compound & case & functional & remark & BDE(0 K) [eV] \\
\hline
the gas-phase dissociation SiMe3(Me-amd) → SiMe2(Me-amd) + CH3 & Me-amd: N,N'-dimethylacetamidinato & PBE0-D3(BJ)//ωB97X-D3(BJ) & not checked against measurements & 3.41 \\